GaBiO4 (gallium bismuth oxide) (space group #152) by DFT (LDA) -> computed smallest direct gap 1.049 eV
In3Ga2AlP6 (space group Cm) by PBEsol+D3(BJ) -> computed smallest direct gap 0.830 eV
Cd5ZnS5Se (space group P2), +3% uniaxial strain along [001], other dimensions held by HSE06@PBE -> computed smallest direct gap 1.828 eV
Al2 As2 In1 P1 (space group #44), +2.4% (010) biaxial strain by GLLB-SC -> computed smallest direct gap 1.978 eV